crystal  symmetry  case  method  length of the most stretched Al–As bond at 33% tensile strain [Å]
AlAs  F-43m  in uniaxial strain normal to (110), lateral lattice held  DFT-r2SCAN  3.010